{"compound": "lead metastannate (PbSnO3)", "space_group": "R-3, No. 148", "system": "pressurized to 10 GPa", "method": "vdW-DF2", "remark": "doubtful: it relaxed to a cell whose proportions differ from the given one's by over 8%", "electron band mass [m_0]": 0.47}
{"compound": "Sr4TeSe3", "space_group": "Imma, No. 74", "method": "PBEsol", "electron band mass [m_0]": 0.36}
{"compound": "In2B3N5", "space_group": "I-4m2, No. 119", "system": "pressurized to 4 GPa", "method": "PBEsol", "electron band mass [m_0]": 0.19}
{"compound": "Cs3SO4Br", "space_group": "P-43m, No. 215", "method": "r²SCAN+rVV10", "electron band mass [m_0]": 0.49}
{"compound": "α-cristobalite germania", "space_group": "P41212, No. 92", "system": "uniaxially strained by -1.6% along [110]", "method": "HSE06", "electron band mass [m_0]": 0.44}
{"compound": "Ga4Al4Se7S", "space_group": "P3m1, No. 156", "method": "mBEEF", "electron band mass [m_0]": 0.31}
{"compound": "aluminium titanate (Al2TiO5)", "space_group": "Pnnm, No. 58", "system": "pressurized to 5 GPa", "method": "PBEsol", "electron band mass [m_0]": 1.97}
{"compound": "NaBaZnSb", "space_group": "F-43m, No. 216", "method": "HSE06", "electron band mass [m_0]": 0.21}
{"compound": "K3AlF6", "space_group": "I4/m", "system": "on the lattice of Rb3AlF6", "method": "r²SCAN", "electron band mass [m_0]": 0.57}
{"compound": "CaBi2O6", "space_group": "P-31m, No. 162", "system": "-0.5% equibiaxial strain in (10-10)", "method": "TM", "electron band mass [m_0]": 0.34}
{"compound": "Na2FeC5N6H4O3", "space_group": "Pnnm, No. 58", "system": "-1% equibiaxial strain in (001)", "method": "PBEsol", "remark": "doubtful", "electron band mass [m_0]": 9.20}
{"compound": "MgSnS3", "space_group": "C2/c, No. 15", "method": "r²SCAN", "electron band mass [m_0]": 0.27}
{"compound": "Mg8SeTe7", "space_group": "Fmm2, No. 42", "system": "+1.5% equibiaxial strain in (100)", "method": "PBEsol", "electron band mass [m_0]": 0.17}
{"compound": "InTlF6", "space_group": "P3, No. 143", "method": "r²SCAN", "remark": "doubtful: it relaxed to a cell whose proportions differ from the given one's by over 8%", "electron band mass [m_0]": 0.60}
{"compound": "C4H10N4Se2", "space_group": "P-1, No. 2", "system": "pressurized to 4 GPa", "method": "r²SCAN+rVV10", "electron band mass [m_0]": 2.15}
{"compound": "BaGa2B2S7", "space_group": "R32, No. 155", "method": "r²SCAN", "electron band mass [m_0]": 0.75}
{"compound": "Kr", "space_group": "P63/mmc", "method": "rVV10", "electron band mass [m_0]": 0.43, "lab value": "Kr (solid, Fm-3m): electron mass = 0.5 m_e (from Wannier series of methyl iodide impurity, impurity absorption spectra)"}
{"compound": "LiIn2S3I", "space_group": "Cm", "system": "on the lattice of LiIn2Se3I", "method": "PBEsol", "electron band mass [m_0]": 0.27}
{"compound": "CsInAs", "space_group": "C2/m, No. 12", "method": "TM", "electron band mass [m_0]": 0.34}
{"compound": "Li2AlGaSe2Te2", "space_group": "P1, No. 1", "method": "r²SCAN", "remark": "doubtful", "electron band mass [m_0]": 0.32}
{"compound": "C4H9PO4S", "space_group": "Pc, No. 7", "system": "uniaxially strained by +3% along [001]", "method": "r²SCAN+rVV10", "remark": "doubtful", "electron band mass [m_0]": 2.10}
{"compound": "Sr2TiSnO6", "space_group": "Fm-3m, No. 225", "method": "PBEsol", "remark": "doubtful", "electron band mass [m_0]": 3.03}
{"compound": "Li2Ta2SeTe3", "space_group": "P3m1, No. 156", "system": "pressurized to 4 GPa", "method": "PBEsol", "electron band mass [m_0]": 0.39}
{"compound": "alpha-alane", "system": "pressurized to 10 GPa", "method": "PBEsol", "electron band mass [m_0]": 0.33}
{"compound": "SiF4", "space_group": "C2/c", "method": "r²SCAN", "electron band mass [m_0]": 0.62}
{"compound": "Ge2Mg2S3Te", "space_group": "Cm, No. 8", "method": "PBEsol", "electron band mass [m_0]": 0.35}
{"compound": "SrB2PbO6", "space_group": "R-3, No. 148", "method": "BEEF-vdW", "electron band mass [m_0]": 0.91}
{"compound": "Sr2Hf2ZrO8", "space_group": "C2/m, No. 12", "system": "lattice fixed to that of Ba2Hf2ZrO8", "method": "TASK", "electron band mass [m_0]": 1.32}
{"compound": "C12H12Cl4N2Pd", "space_group": "P-1, No. 2", "method": "HISS", "electron band mass [m_0]": 1.02}
{"compound": "BaHfSb2O8", "space_group": "P-3m1, No. 164", "method": "LMBJ", "electron band mass [m_0]": 0.56}
{"compound": "CdMnTe2", "space_group": "Cm, No. 8", "method": "PBEsol", "electron band mass [m_0]": 1.18}
{"compound": "Nb2MoO8", "space_group": "Cmm2, No. 35", "system": "+2% equibiaxial strain in (001)", "method": "SCAN", "electron band mass [m_0]": 2.51}